Computed values

| crystal | symmetry | theory | result |
|---|---|---|---|
| MnCoGa | I4mm | r2SCAN meta-GGA | elastic stiffness coefficient c12 133.3 GPa; elastic stiffness coefficient c13 129.8 GPa; elastic stiffness coefficient c33 197.1 GPa; elastic stiffness coefficient c44 105.8 GPa; maximum atom-resolved spin moment 3.624 Bohr magnetons; Poisson's ratio (Voigt–Reuss–Hill average) 0.302 |
| IrRhCoNi | R3m | DFT (PBEsol) | elastic stiffness coefficient c12 192.8 GPa; elastic stiffness coefficient c13 152.8 GPa; elastic stiffness coefficient c33 468.9 GPa; elastic stiffness coefficient c44 115.0 GPa; maximum atom-resolved spin moment 1.681 Bohr magnetons; Poisson's ratio (Voigt–Reuss–Hill average) 0.281 |
| CoPt₂Cu | R3m | DFT (PBEsol) | elastic stiffness coefficient c12 170.2 GPa; elastic stiffness coefficient c13 146.0 GPa; elastic stiffness coefficient c33 360.4 GPa; elastic stiffness coefficient c44 67.01 GPa; maximum atom-resolved spin moment 1.880 Bohr magnetons; Poisson's ratio (Voigt–Reuss–Hill average) 0.321 |
| NbMnRuIr | F4̄3m | DFT (PBEsol) | elastic stiffness coefficient c12 206.8 GPa; elastic stiffness coefficient c44 132.2 GPa; maximum atom-resolved spin moment 3.690 Bohr magnetons; Poisson's ratio (Voigt–Reuss–Hill average) 0.329; polycrystalline longitudinal sound velocity 5.456 km/s; vt (polycrystal) 2.757 km/s |